Calculated properties

r2SCAN predicts that Mo self-diffusion along the coincidence interface of Mo(110) with Ti(0001) (matched at 15:14 surface cells, rotated by 0.4°, Ti strained by 1.4% and -0.6%) (remark: this method missed its lab check; an idealized interface; may depend on the cell's width; metastable, as the host can rebuild around the defect; the interface's composition is only metastable; not relaxed in its magnetic state) has a migration energy of the Mo self-interstitial atom (SIA) in the [-111] direction of 6.75 eV and a migration energy of the Mo self-interstitial atom (SIA) in the [1-12] direction of 6.31 eV.